r²SCAN on r²SCAN+rVV10 geometries run on amorphous HfO2 with 6.7 F per nm², surface Hf atom (bonded to 3 O and 4 F, and to N of the adsorbate; 2.6 Å below the adsorbate-free surface's top heavy atom) beside intact adsorbed SiMe3(NHSiMe3), coverage 0.84 per nm² (remark: one small patch, and a learned potential made the glass; the surface is metastable, as it has a lower form) finished: ground-state Bader charge of Hf = 2.70 e, Bader charge on core-ionised Hf, counting the hole's positive charge = 2.84 e